| Compound | Symmetry | Case | Theory | Share of the mode's kinetic energy (on the defect's Si) | Share of the mode's kinetic energy (on an N 1.74 Å from the defect's Si) | Share of the mode's kinetic energy (on an N 1.79 Å from the defect's Si, the highest in share of 3 such) | Share of the mode's kinetic energy (on a nearby Ga) | Share of the mode's kinetic energy (on an N 1.79 Å from the defect's Si, the 2nd highest in share of 3 such) | Share of the mode's kinetic energy (on a nearby Fe) |
|---|---|---|---|---|---|---|---|---|---|
| wurtzite GaN | P63mc | Fe on Ga's site next to Si on Ga's site, charge 0, C1 symmetry, local vibrational mode: the 8th highest of 8, in a phonon gap | r²SCAN | 0.37 | 0.15 | 0.10 | 0.08 | 0.04 | 0.04 |